Calculated properties

| compound | space group | theory | remark | bulk modulus K [GPa] |
|---|---|---|---|---|
| Y3In3SeS5 | Cm | r2SCAN | doubtful: this method may have relaxed the cell to another structure than the given one | 21 |
| Al2OSc6 | #225 | r2SCAN | - | 84 |